Mo2C (space group P-31m) was studied in hybrid DFT (HSE06), where its DOS near E_F (about ±0.4 eV) equals 0.497 states/eV per atom.
A neutral H_i center in YWO4 (space group C2/c) (supercell of 24 atoms) was studied in OFR2, where its DOS near E_F (about ±0.4 eV) equals 0.303 states/eV per atom.